With HSE06 + one-dimensional multiphonon theory, we obtain for an yttrium atom occupying a hafnium lattice site in monoclinic HfO₂ (net spin 2 μB at charge +1 and 1 μB at charge 0) (remark: the same atoms are lower as another defect; the host also self-traps holes; from an extrapolated curve; such values missed their lab check badly, and real capture can be far faster) a hole capture cross-section σp at 300 K via direct multiphonon emission, defect charge q = 0 before capture of 6.2e-17 cm², a hole capture cross-section σp at 150 K via direct multiphonon emission, defect charge q = 0 before capture of 3e-18 cm², a hole capture cross-section σp at 450 K via direct multiphonon emission, defect charge q = 0 before capture of 2.2e-16 cm², a direct multiphonon rate coefficient for hole capture at T = 300 K into the defect with initial charge q = 0 of 4.1e-10 cm³/s and a local Arrhenius activation energy of the cross-section for capturing a hole at charge 0, near 300 K of 0.09 eV.

Calculations on a vacancy of N next to interstitial H in wurtzite GaN in P63mc (net spin 0 μB at charge +2 and 1 μB at charge +1) with DD-r²SCAN + one-dimensional multiphonon theory with HSE06 coupling (remark: one charge is never the lowest (negative U); one vibration describes it poorly; such values missed their lab check badly, and real capture can be far faster) yield a hole capture cross-section σp at 300 K via direct multiphonon emission, defect charge q = +1 before capture of 7e-24 cm².

With HSE06 + one-dimensional multiphonon theory, we obtain for a rhodium atom occupying a silicon lattice site in beta-Si₃N₄ (net spin 0 μB at charge +1 and 1 μB at charge 0) (remark: depends on where the coupling is taken; such values missed their lab check badly, and real capture can be far faster) a hole capture cross-section σp at 300 K via direct multiphonon emission, defect charge q = 0 before capture of 5.2e-16 cm², a hole capture cross-section σp at 150 K via direct multiphonon emission, defect charge q = 0 before capture of 6.2e-16 cm², a hole capture cross-section σp at 450 K via direct multiphonon emission, defect charge q = 0 before capture of 5.3e-16 cm², a direct multiphonon rate coefficient for hole capture at T = 300 K into the defect with initial charge q = 0 of 6.1e-09 cm³/s and a local Arrhenius activation energy of the cross-section for capturing a hole at charge 0, near 300 K of 0.00 eV.

With HISS + one-dimensional multiphonon theory with HSE06 coupling, we obtain for a silver atom occupying a silicon lattice site in 4H-SiC in P6₃mc (on the hexagonal site of Si, net spin 1 μB at charge -2 and 0 μB at charge -3, in a metastable form at charge -3) (remark: such values missed their lab check badly, and real capture can be far faster) a direct multiphonon electron capture cross-section at 300 K, charge state -2 of 9.2e-21 cm².